Calculated properties

Formula  Symmetry  Functional  Elastic constant C13 [GPa]  Elastic constant C33 [GPa]  Elastic constant C44 [GPa]  Poisson's ratio (Hill average)  Longitudinal speed of sound in a polycrystal [km/s]  Transverse speed of sound in a polycrystal [km/s]
Mg2Cd4SeTe5  P3m1  GAM  18.84  55.35  11.67  0.312  3.236  1.691